{"compound": "N2 adsorbed on the Al/Co termination of CoAl(110)", "method": "rev-vdW-DF2", "remark": "this method missed its lab check on binding energies", "harmonic free energy of adsorption at 10 Pa (200 °C) [eV]": 0.19, "harmonic free energy of adsorption at 10 Pa (300 °C) [eV]": 0.42, "harmonic free energy of adsorption at 10 Pa (400 °C) [eV]": 0.64}
{"compound": "N(CH3)3/W(110) adsorption system", "method": "optB88-vdW//rev-vdW-DF2", "remark": "the same calculation in rev-vdW-DF2 missed its lab check on binding energies", "harmonic free energy of adsorption at 10 Pa (200 °C) [eV]": 0.01, "harmonic free energy of adsorption at 10 Pa (300 °C) [eV]": 0.26, "harmonic free energy of adsorption at 10 Pa (400 °C) [eV]": 0.51}
{"compound": "HN(CH3)2 on MnP-type RhSi(011), Si-terminated, in the b < a < c axis setting", "method": "optB88-vdW//rev-vdW-DF2", "remark": "the same calculation in rev-vdW-DF2 missed its lab check on binding energies", "harmonic free energy of adsorption at 10 Pa (200 °C) [eV]": -0.31, "harmonic free energy of adsorption at 10 Pa (300 °C) [eV]": -0.06, "harmonic free energy of adsorption at 10 Pa (400 °C) [eV]": 0.19}
{"compound": "HCN/Co(0001) adsorption system", "method": "rev-vdW-DF2", "remark": "this method missed its lab check on binding energies", "harmonic free energy of adsorption at 10 Pa (200 °C) [eV]": -0.68, "harmonic free energy of adsorption at 10 Pa (300 °C) [eV]": -0.43, "harmonic free energy of adsorption at 10 Pa (400 °C) [eV]": -0.18}